1. bare TiN(100), reaction Ru(EtCp)2 → C14H17Ru* + H* (by C-H scission, on the surface's metal atoms; Ru(EtCp)2 = bis(ethylcyclopentadienyl)ruthenium) at a full inhibitor layer of 1-octanethiol (bound by OctSH → C8H17S* + ½ H2; 5.6 per nm²), 1.78 nm² cell, gas at 10 Pa: transition-state theory on r2SCAN+rVV10 (remark: not checked against measurements; from a constrained structure, not a true saddle; with estimated vibrations) log10 γ (γ = reaction probability per collision) at 250 °C -67.4
2. clean ruthenium (0001) surface, reaction Ru(EtCp)2 → C14H17Ru* + H* (by C-H scission; Ru(EtCp)2 = bis(ethylcyclopentadienyl)ruthenium) at a full inhibitor layer of (dimethylamino)dimethyl(3,3,3-trifluoropropyl)silane (bound by SiMe2(C2H4CF3)(NMe2) → SiC7H15NF3* + ½ H2; 1.9 per nm²), 1.57 nm² periodic slab, gas held at 10 Pa: transition-state theory on optB88-vdW//r2SCAN+rVV10 (remark: not checked against measurements; an unconfirmed saddle; may include the layer's own decomposition; other bonds change too; the inhibitors move aside, over an unknown barrier; the true top may be higher; with estimated vibrations) log10 γ (γ = reaction probability per collision) at 250 °C 0.0
3. amorphous SiO2 with 4.1 OH per nm², reaction Ru(PhEt)(Et-chd) → Ru(PhEt)* + Et-chd (Ru(PhEt)(Et-chd) = (1-ethyl-1,4-cyclohexadiene)(ethylbenzene)ruthenium) at a full inhibitor layer of (dimethylamino)trimethylsilane (bound by SiMe3(NMe2) + H* → SiC3H9* + C2H7N; 2.8 per nm²), 1.45 nm² cell, gas at 10 Pa: transition-state theory on ωB97M-V//r2SCAN+rVV10 (remark: not checked against measurements; a higher saddle may lie on the way; from a constrained structure, not a true saddle; one patch of a glass that a learned potential made; the constraint may raise the top; the slab has a lower form; the true top may be higher; with estimated vibrations) log10 γ (γ = reaction probability per collision) at 250 °C -34.4
4. non-crystalline HfO2 with 6.7 surface OH groups per square nanometer, reaction [C6H5O3P]H* + Hf(NMe2)4 → [C6H5O3P]Hf(NMe2)3* + HNMe2 (Hf(NMe2)4 = tetrakis(dimethylamido)hafnium) at a full inhibitor layer of phenylphosphonic acid (bound by PhPO3H2 + OH* → PC6H5O3* + H* + H2O; 3.3 per nm²), less one molecule per cell,, 1.19 nm² periodic slab, gas held at 10 Pa: transition-state theory on rev-vdW-DF2//r2SCAN+rVV10 (remark: not checked against measurements; an upper limit; one patch of a glass that a learned potential made; the reference layer relaxed to a lower form; with estimated vibrations) log10 γ (γ = reaction probability per collision) at 250 °C 0.0